First-principles data

When the ruthenium gallium boride Ru2GaB in P21/m is calculated with r2SCAN+SOC, the density of states within about 0.4 eV of the Fermi energy is 0.390 states/eV per atom.
When an Al atom occupying a Pt lattice site in 1T-platinum ditelluride (1 in 9) is calculated with r²SCAN, the density of states within about 0.4 eV of the Fermi energy is 0.300 states/eV per atom.